Simulation summary

When Ag2AuZn6 (C2/m) is calculated with DFT (r2SCAN), the principal component of the electric field gradient at the gold site is 14.7 ×10²¹ V/m², the EFG asymmetry (Au) is 0.34, the modulus of the gold nuclear quadrupole coupling e²Qq/h is 194 MHz and the frequency of the uppermost Au NQR line is 99.0 MHz.
We ran r2SCAN+rVV10 on C14H18Br2HgN2 (P-1) and found that its principal component of the electric field gradient at the mercury site is -25.5 ×10²¹ V/m², its EFG asymmetry (Hg) is 0.48, its modulus of the mercury nuclear quadrupole coupling e²Qq/h is 239 MHz and its frequency of the uppermost Hg NQR line is 124 MHz.
We ran DFT (r2SCAN) on SrMgIrGe₂ (I4̄m2, no. 119) and found that its principal component of the electric field gradient at the iridium site is -2.14 ×10²¹ V/m², its EFG asymmetry (Ir) is 0.00, its modulus of the iridium nuclear quadrupole coupling e²Qq/h is 42.2 MHz and its frequency of the uppermost Ir NQR line is 21.1 MHz.
When Mg3Pd2Pt2 (C2/m) is calculated with DFT (r2SCAN), the principal component of the electric field gradient at the platinum site is 4.90 ×10²¹ V/m² and the EFG asymmetry (Pt) is 0.05.
We ran DFT (r2SCAN) on NiRuIrPt (P4mm) and found that its principal component of the electric field gradient at the platinum site is 7.20 ×10²¹ V/m² and its EFG asymmetry (Pt) is 0.00.
We ran DFT (r2SCAN) on LaIr₂B₂ (Fddd, no. 70) and found that its principal component of the electric field gradient at the iridium site is 23.4 ×10²¹ V/m² and its EFG asymmetry (Ir) is 0.56.
We ran DFT (r2SCAN) on Ca2AuIn (P4/mmm) and found that its principal component of the electric field gradient at the gold site is -1.54 ×10²¹ V/m² and its EFG asymmetry (Au) is 0.00.
We ran DFT (r2SCAN) on AuGaS₂ (R3̄m, no. 166) and found that its principal component of the electric field gradient at the gold site is -48.2 ×10²¹ V/m², its EFG asymmetry (Au) is 0.00, its modulus of the gold nuclear quadrupole coupling e²Qq/h is 637 MHz and its frequency of the uppermost Au NQR line is 319 MHz.